First-principles data

Within HSE06, orthorhombic MgBe3Se4 in Amm2, #38 is found to have a hole Fermi surface complexity factor (HSE06) of 1.3, a smallest principal hole effective mass (HSE06) of 0.32 mₑ, a largest eigenvalue of the HSE06 hole effective mass tensor of 2.37 mₑ, a min[E_VB1(k) − E_VB2(k)] for the top two valence bands near the VBM (HSE06) of 0.09 eV, an assured HSE06 complexity factor for holes of 1.3 and an assured DOS mass md* for holes from HSE06 of 0.78 mₑ.

Within HSE06, SrCa2Pb4S7 in P1 is found to have a hole Fermi surface complexity factor (HSE06) of 2.1, a smallest principal hole effective mass (HSE06) of 0.49 mₑ, a largest eigenvalue of the HSE06 hole effective mass tensor of 0.62 mₑ, a min[E_VB1(k) − E_VB2(k)] for the top two valence bands near the VBM (HSE06) of 0.23 eV, an assured HSE06 complexity factor for holes of 1.9 and an assured DOS mass md* for holes from HSE06 of 0.86 mₑ.

tetragonal CuAlSi2P4 in I-4, #82 was studied in HSE06, where its hole Fermi surface complexity factor (HSE06) equals 2.3, its smallest principal hole effective mass (HSE06) equals 0.49 mₑ, its largest eigenvalue of the HSE06 hole effective mass tensor equals 0.55 mₑ, its min[E_VB1(k) − E_VB2(k)] for the top two valence bands near the VBM (HSE06) equals 0.03 eV, its assured HSE06 complexity factor for holes equals 2.3 and its assured DOS mass md* for holes from HSE06 equals 0.91 mₑ.

orthorhombic InAlP2 in Pmn2_1, #31 was studied in HSE06, where its hole Fermi surface complexity factor (HSE06) equals 4.2, its smallest principal hole effective mass (HSE06) equals 0.19 mₑ, its largest eigenvalue of the HSE06 hole effective mass tensor equals 19.45 mₑ, its min[E_VB1(k) − E_VB2(k)] for the top two valence bands near the VBM (HSE06) equals 0.10 eV, its assured HSE06 complexity factor for holes equals 4.2 and its assured DOS mass md* for holes from HSE06 equals 1.17 mₑ.

ZnBe3Se4 in Pm was studied in HSE06, where its hole Fermi surface complexity factor (HSE06) equals 1.1, its smallest principal hole effective mass (HSE06) equals 0.29 mₑ, its largest eigenvalue of the HSE06 hole effective mass tensor equals 1.28 mₑ, its min[E_VB1(k) − E_VB2(k)] for the top two valence bands near the VBM (HSE06) equals 0.13 eV, its assured HSE06 complexity factor for holes equals 1.1 and its assured DOS mass md* for holes from HSE06 equals 0.59 mₑ.

monoclinic Ag2MgSn2Cl8 in C2, #5 was studied in HSE06, where its hole Fermi surface complexity factor (HSE06) equals 1.9, its smallest principal hole effective mass (HSE06) equals 3.52 mₑ, its largest eigenvalue of the HSE06 hole effective mass tensor equals 8.15 mₑ, its min[E_VB1(k) − E_VB2(k)] for the top two valence bands near the VBM (HSE06) equals 0.12 eV, its assured HSE06 complexity factor for holes equals 1.9 and its assured DOS mass md* for holes from HSE06 equals 5.90 mₑ.

trigonal MgBe2N2 in P-3m1, #164 was studied in HSE06, where its hole Fermi surface complexity factor (HSE06) equals 1.7, its smallest principal hole effective mass (HSE06) equals 1.02 mₑ, its largest eigenvalue of the HSE06 hole effective mass tensor equals 2.71 mₑ, its min[E_VB1(k) − E_VB2(k)] for the top two valence bands near the VBM (HSE06) equals 0.01 eV, its assured HSE06 complexity factor for holes equals 1.7 and its assured DOS mass md* for holes from HSE06 equals 1.84 mₑ.

Within HSE06, orthorhombic Mg3In2AlP3Se2S in Pmn2_1, #31 is found to have a hole Fermi surface complexity factor (HSE06) of 3.1, a smallest principal hole effective mass (HSE06) of 0.17 mₑ, a min[E_VB1(k) − E_VB2(k)] for the top two valence bands near the VBM (HSE06) of 0.21 eV, an assured HSE06 complexity factor for holes of 3.1 and an assured DOS mass md* for holes from HSE06 of 0.85 mₑ.

cubic Ga8SbAs7 in F-43m, #216 was studied in HSE06, where its hole Fermi surface complexity factor (HSE06) equals 1.9, its smallest principal hole effective mass (HSE06) equals 0.36 mₑ, its largest eigenvalue of the HSE06 hole effective mass tensor equals 0.36 mₑ, its min[E_VB1(k) − E_VB2(k)] for the top two valence bands near the VBM (HSE06) equals 0.00 eV, its assured HSE06 complexity factor for holes equals 1.9 and its assured DOS mass md* for holes from HSE06 equals 0.54 mₑ.

CdSiP2 in I-42d was studied in HSE06, where its hole Fermi surface complexity factor (HSE06) equals 1.0, its smallest principal hole effective mass (HSE06) equals 0.32 mₑ, its largest eigenvalue of the HSE06 hole effective mass tensor equals 0.56 mₑ, its min[E_VB1(k) − E_VB2(k)] for the top two valence bands near the VBM (HSE06) equals 0.19 eV, its assured HSE06 complexity factor for holes equals 0.9 and its assured DOS mass md* for holes from HSE06 equals 0.43 mₑ.

Within HSE06, Mg2ZnBeTe4 in Pc is found to have a hole Fermi surface complexity factor (HSE06) of 1.1, a smallest principal hole effective mass (HSE06) of 0.67 mₑ, a largest eigenvalue of the HSE06 hole effective mass tensor of 0.82 mₑ, a min[E_VB1(k) − E_VB2(k)] for the top two valence bands near the VBM (HSE06) of 0.02 eV, an assured HSE06 complexity factor for holes of 1.1 and an assured DOS mass md* for holes from HSE06 of 0.82 mₑ.

Within HSE06, cubic In3TaS4 in I-43m, #217 is found to have a hole Fermi surface complexity factor (HSE06) of 6.5, a smallest principal hole effective mass (HSE06) of 2.96 mₑ, a largest eigenvalue of the HSE06 hole effective mass tensor of 2.96 mₑ, a min[E_VB1(k) − E_VB2(k)] for the top two valence bands near the VBM (HSE06) of 0.03 eV, an assured HSE06 complexity factor for holes of 6.5 and an assured DOS mass md* for holes from HSE06 of 8.72 mₑ.

Within HSE06, SmAgS2 in Pnma (remark: without spin-orbit coupling) is found to have a hole Fermi surface complexity factor (HSE06) of 1.1, a smallest principal hole effective mass (HSE06) of 0.55 mₑ, a largest eigenvalue of the HSE06 hole effective mass tensor of 1.88 mₑ, a min[E_VB1(k) − E_VB2(k)] for the top two valence bands near the VBM (HSE06) of 0.07 eV, an assured HSE06 complexity factor for holes of 1.1 and an assured DOS mass md* for holes from HSE06 of 0.89 mₑ.

Within HSE06, trigonal CdZn4Te5 in P3m1, #156 is found to have a hole Fermi surface complexity factor (HSE06) of 1.1, a smallest principal hole effective mass (HSE06) of 0.28 mₑ, a min[E_VB1(k) − E_VB2(k)] for the top two valence bands near the VBM (HSE06) of 0.14 eV, an assured HSE06 complexity factor for holes of 1.1 and an assured DOS mass md* for holes from HSE06 of 0.44 mₑ.

In2AlP3 in Imm2 was studied in HSE06, where its hole Fermi surface complexity factor (HSE06) equals 1.6, its smallest principal hole effective mass (HSE06) equals 0.24 mₑ, its largest eigenvalue of the HSE06 hole effective mass tensor equals 1.60 mₑ, its min[E_VB1(k) − E_VB2(k)] for the top two valence bands near the VBM (HSE06) equals 0.03 eV, its assured HSE06 complexity factor for holes equals 1.6 and its assured DOS mass md* for holes from HSE06 equals 0.63 mₑ.